1. CoPt9Ni2 in P4/mmm: r2SCAN meta-GGA density of states within about 0.4 eV of the Fermi level 1.072 states/eV per atom, spin polarisation near the Fermi level -35.14 %, largest spin moment on one atom 2.298 μB
2. Ga₁₃C₂ in No. 166: r2SCAN meta-GGA density of states within about 0.4 eV of the Fermi level 0.287 states/eV per atom, shear modulus (Hill average) 36.02 GPa, Young's modulus (Hill average) 93.27 GPa, elastic constant C11 120.8 GPa, elastic constant C12 51.15 GPa, elastic constant C13 49.23 GPa
3. infinite-layer SrCuO2 in P4/mmm, Si substituting for Cu, 25% Si: r2SCAN+SOC density of states within about 0.4 eV of the Fermi level 0.377 states/eV per atom
4. NiCuIn₃ in No. 156, neutral Cu antisite on the Ni site, 30-atom cell: HSE06 hybrid DFT density of states within about 0.4 eV of the Fermi level 0.213 states/eV per atom